Calculated properties

When the reaction Zr* + 4 F* + 2 Sn(acac)2(g) → Zr vacancy + ZrF2(acac)2(g) + 2 SnF(acac)(g) at a top Zr atom (originally bonded to already come out onto the surface, 6.4 Å from its site, and has 6 F) on fluorinated m-ZrO2(-111) with 18.0 F/nm² (in a rebuilt form of the surface, 1.33 nm² cell) is calculated with rev-vdW-DF2//r2SCAN+rVV10 (remark: r2SCAN+rVV10 missed its lab check on which materials etch; the surface has many rebuilt forms, and lower ones may exist; the surface is metastable, as it has a lower form), the ΔE_rxn per atom removed (overall reaction) is 1.25 eV. When the reaction EtCpH* → (EtCp)* + H* on Si-terminated NiSi2(111) (EtCpH: 1-ethylcyclopentadiene) is calculated with r2SCAN+rVV10//rev-vdW-DF2 (remark: the same calculation in rev-vdW-DF2 missed its lab check), the activation energy (E_a) relative to the adsorbed reactant state is 1.11 eV and the apparent activation energy relative to the gas-phase reactant is -0.52 eV. When Rh(CH2CHCH2)(CO)2* on Rh(211) is calculated with detailed balance with unit sticking on optB88-vdW//rev-vdW-DF2 (remark: the same calculation in rev-vdW-DF2 missed its lab check on binding energies), the log10 of the desorption rate constant in s⁻¹ at 200 °C is -25.9, the log10 of the desorption rate constant in s⁻¹ at 300 °C is -18.2 and the log10 of the desorption rate constant in s⁻¹ at 400 °C is -12.8. We ran r2SCAN on a Ga atom (bonded to 4 O; 2.63 Å from the defect) at interstitial H (charge -1; as H on metal; nearest metals Zn at 1.7 Å, Zn at 1.7 Å, Zn at 2.6 Å, Ga at 2.6 Å and Zn at 3.4 Å) in amorphous GaZnO_x (Ga/Zn = 1/2) (remark: such values missed their lab check; a learned potential made the glass; usually not the lowest form at this charge) and found that its ⁷¹Ga C_Q is -8.3 MHz and its η (EFG) is 0.57. We ran r2SCAN+rVV10 on Cd-site Cu in greenockite (CdS) and found that its net atomic charge of Cu from Bader analysis, defect charge state -1 is 0.54 e. When an O atom (bonded to 1 In, 2 Ga and 1 Zn at 1.90 to 2.36 Å) in amorphous InGaZnO4 of low density (5.53 g/cm³) (defect-free, quenched sample 8) is calculated with r2SCAN with semicore states (remark: such values missed their lab check; a learned potential made the glass), the nuclear quadrupole coupling constant C_Q of ¹⁷O is -2.40 MHz. We ran transition-state theory on r2SCAN-D4//PBE0-D3(BJ) on the gas-phase reaction HfCp(OiPr)3 → HfCpH(OiPr)2 + Me2CO (remark: not checked against measurements; the saddle lies below the separated products) and found that its log10 of the high-pressure-limit unimolecular rate constant k∞ in s⁻¹ at 200 °C is -8.3, its log10 of the high-pressure-limit unimolecular rate constant k∞ in s⁻¹ at 300 °C is -4.4 and its log10 of the high-pressure-limit unimolecular rate constant k∞ in s⁻¹ at 400 °C is -1.7. When a Ni interstitial in GaSb-I (in the growth that favours it most, with chemical potentials relative to the elements of -0.53 eV for Ni) is calculated with r2SCAN+rVV10 with HSE06 band edges (remark: an unsure finite-size correction; a lower state may be missing; the defect may not keep this charge in a larger cell; not checked against measurements), the formation energy in the +3 charge state with the Fermi level at the valence band maximum is 2.75 eV and the formation energy in the +1 charge state with the Fermi level at the valence band maximum is 2.03 eV. We ran r2SCAN + Boltzmann transport on Si-terminated C54 TiSi2(011) with a flat, clean surface (cut with its top layer 1.04 Å above the next (Si) layer, primitive surface cell, with a the shortest axis and c the longest) (remark: this method missed its lab check on pure metals) and found that its complement of the specularity parameter, 1 - p (0 for specular scattering) is 0.335, its excess resistivity × film thickness per surface, thick-film limit, mean over current directions is 8.10 μΩ cm nm, its thickness-normalised excess resistivity Δρ·d for one surface of a thick film, current in the [100] direction is 4.23 μΩ cm nm, its thickness-normalised excess resistivity Δρ·d for one surface of a thick film, current in the [01-1] direction is 11.94 μΩ cm nm, its degree of diffuse electron scattering 1 - p without relaxation (0 when purely specular) is 0.296 and its excess resistivity × film thickness per surface, thick-film limit, assuming completely diffuse surface scattering is 24.20 μΩ cm nm. When an isolated pair of neutral Zr and Ru atoms (lowest electronic state found, the interaction energy over the bare nuclei's repulsion) is calculated with scalar-relativistic r2SCAN (remark: not checked against measurements), the screening function χ at an internuclear separation of 0.3 Å is 0.124, the screening function χ at an internuclear separation of 0.35 Å is 0.0986, the screening function χ at an internuclear separation of 0.4 Å is 0.0800, the screening function χ at an internuclear separation of 0.45 Å is 0.0631, the screening function χ at an internuclear separation of 0.5 Å is 0.0505 and the screening function χ at an internuclear separation of 0.6 Å is 0.0341. We ran HSE06 on B on Si's site in Si2N2O (Cmc21) (charge +1, spin 1, about C1 symmetry, nucleus: Si with 1 O at 1.60 Å and 3 N at 1.70 to 1.82 Å, 1.82 Å from the atom with the most spin) and found that its atomic spin population (Voronoi partitioning) is -0.004 electrons, its integrated s spin density inside the atomic PAW sphere is -0.003 electrons, its N_p↑ − N_p↓ in the atom's PAW sphere is -0.008 electrons and its d-orbital spin population in the atom's PAW sphere is 0.002 electrons. We ran PBEsol on Al interstitial migration in monoclinic HfO2 (path: the lowest for long-range travel within one plane, charge +3) (remark: not checked against measurements) and found that its diffusion barrier is 2.32 eV, its migration volume ΔV_m = ∂E_m/∂P is 0.5 Å³, its dE_m/dε for in-plane biaxial strain, (001) plane (ε > 0 in tension) is -101 meV/% and its strain derivative of the migration barrier for uniaxial stress along [100] (tensile strain positive) is 61 meV/%.